First-principles data

first transition state of Zr-O bond breaking in the aqueous etching of ZrO2 by H3PO4 (modeled with the Zr(OH)F2-OZr(OH)3 cluster), 3 further explicit waters, etchant at 1 mol/L, a path on which the metal first binds the new group; at this point: Zr-O forms by B3LYP-D4/C-PCM => r(Zr–O_leaving) 1.954 Å, imaginary frequency magnitude 57 cm-1, zirconium–oxygen separation along the forming bond 3.248 Å, attack angle relative to the bond to the leaving group 70 degrees